Calculated properties

compound, case, method, remark, result
clean Ge(111) 2×2 surface with Ge adatoms, "reaction H2S(g) → SH* + H* (dissociative adsorption; SH goes to the Ge adatom and H to the Ge rest atom) at an adatom and the nearest rest atom (bare Ge and bare Ge), surface supercell of 1.66 nm²", transition-state theory on r2SCAN+rVV10, this method missed its lab check on barriers, "log10(rate/s⁻¹) per free site from the gas at 1 Torr, 300 °C 3.1; log10(rate/s⁻¹) per free site from the gas at 1 Torr, 400 °C 3.0; log10(rate/s⁻¹) per free site from the gas at 1 Torr, 500 °C 2.9; base-10 logarithm of the rate constant (s⁻¹) at 300 °C, with the adsorbed state as the initial state 9.5; base-10 logarithm of the rate constant (s⁻¹) at 400 °C, with the adsorbed state as the initial state 9.7; base-10 logarithm of the rate constant (s⁻¹) at 500 °C, with the adsorbed state as the initial state 9.8"
α-cristobalite SiO2(101) with a single-silanol surface concentration of 4.9 × 10¹⁴ cm⁻², "reaction O-AlEt(OH)* + H2O → O-Al(OH)2* + C2H6 (co-reactant's ligand exchange; following O-H* + AlEt3 → O-AlEt2* + C2H6 and then O-AlEt2* + H2O → O-AlEt(OH)* + C2H6; the grafted Al is bonded to one O and one OH of the surface), simulation cell of area 1.63 nm²", transition-state theory on HSE06-D3(BJ)//r2SCAN+rVV10 with a CCSD(T) cluster correction, r2SCAN+rVV10 missed its lab check on barriers, log10(r/s⁻¹) per free site from the gas at 1 Torr and 200 °C -3.3; log10(r/s⁻¹) per free site from the gas at 1 Torr and 300 °C -2.4; log10(r/s⁻¹) per free site from the gas at 1 Torr and 400 °C -1.8; log_10 k(100 °C) for barrier crossing by the adsorbed reactant (k in s⁻¹) -6.6; log_10 k(200 °C) for barrier crossing by the adsorbed reactant (k in s⁻¹) -2.6; log_10 k(300 °C) for barrier crossing by the adsorbed reactant (k in s⁻¹) 0.1